First-principles data

- MoSeTe (P-3m1), sheet, 2 layers: HSE06@PBE ionization energy 5.55 eV
- rhombohedral NaBiS$_2$ (R-3m), (11-20)-oriented surface, film thickness 8.1 Å: DFT (PBE) ionization energy 4.77 eV
- wurtzite InAs (P63mc), (11-20) surface, 6.4 Å film: PBEsol+D3(BJ) ionization energy 5.26 eV [measured: InAs (F-43m): ionisation energy 5.3 eV (photoemission threshold)]
- tetragonal Na$_3$BiO$_4$ (I-42m), (100)-oriented surface, film thickness 13.1 Å: r2SCAN meta-GGA ionization energy 6.09 eV
- monoclinic Bi$_3$SbSeTe$_5$ (Cm), ultrathin sheet, 1-layer-thick film: HSE06 hybrid DFT (remark: doubtful) ionization energy 5.52 eV
- orthorhombic ordered Ge$_{0.5}$Si$_{0.5}$O$_2$ (C222$_1$), (110)-oriented surface, film thickness 5.0 Å: DFT (PBEsol) ionization energy 8.46 eV
- trigonal Ga$_2$AlAsSb$_2$ (P3m1), (11-20)-oriented surface, film thickness 4.2 Å: DFT (PBE) ionization energy 4.93 eV
- tetragonal ordered RbCl$_{0.5}$Br$_{0.5}$ (P4/mmm), (110)-oriented surface, film thickness 8.7 Å: r2SCAN meta-GGA ionization energy 5.62 eV
- In2O3 (Pbcn), (010) surface, 8.3 Å film: PBE0@PBE ionization energy 8.00 eV [measured: In2O3 (Ia-3): ionisation energy 8.15 eV]
- CrSiTe3 (R-3), sheet, 1 layer: DFT-LDA ionization energy 5.19 eV
- orthorhombic Ga$_3$PAsSb (Imm2), (100)-oriented surface, film thickness 8.1 Å: revPBE ionization energy 4.56 eV
- rhombohedral ordered CdS$_{0.8}$Te$_{0.2}$ (R3m), (11-20)-oriented surface, film thickness 8.4 Å: DFT (PBEsol) ionization energy 5.66 eV
- orthorhombic GaAl$_2$P$_3$ (Imm2), (010)-oriented surface, film thickness 11.6 Å: HSE06@PBE ionization energy 6.02 eV
- GeS, neutral Ge vacancy in a sheet, 32-atom cell: DFT (PBE) ionization energy 5.17 eV
- cubic LiZnN (F-43m), (110)-oriented surface, film thickness 6.9 Å: PBE+D3(BJ) ionization energy 2.89 eV
- PbSnO2Cl2 (Pc), sheet, 1 layer: rev-vdW-DF2 ionization energy 7.14 eV
- AlSb, (110)-oriented surface, film thickness 13.1 Å: DFT (PBEsol) ionization energy 4.86 eV [measured: ionisation energy 5.22 eV (single crystal, (110) face, 2e+17 carriers per cm³, 300 K, p-type, photoemission threshold)]
- t-ZrO$_2$, (100)-oriented surface, film thickness 8.9 Å: DFT (PBEsol) ionization energy 5.19 eV
- 3R-MoSe$_2$, ultrathin sheet, 4-layer: DFT (PBE) (remark: doubtful) ionization energy 4.76 eV
- rhombohedral In$_4$AlN$_2$Sb$_3$ (R3m), (11-20)-oriented surface, film thickness 4.1 Å: DFT (PBE) ionization energy 4.97 eV
- AsSbCl3I3 (P3, trigonal), two-dimensional structure, 2 layers: HSE06 hybrid DFT (remark: doubtful) ionization energy 7.43 eV
- zinc blende Si$_{0.5}$Ge$_{0.5}$, (110)-oriented surface, film thickness: 13.8 Å, termination: H: DFT (PBE) ionization energy 4.47 eV
- BaCl$_2$, thin film exposing the (10-10) face, with a thickness of about 14 Å: DFT (PBEsol) ionization energy 6.86 eV
- monoclinic ordered WS$_{0.5}$Se$_{1.5}$ (C2/m), ultrathin sheet, 2-layer: HSE06@PBE ionization energy 5.45 eV